Simulation summary

The (100) surface of InGa4As2Sb3 (space group I-4m2) (4.3 Å film) was studied in HISS, where its calculated smallest valence-to-conduction band gap at the same k-point equals 1.302 eV.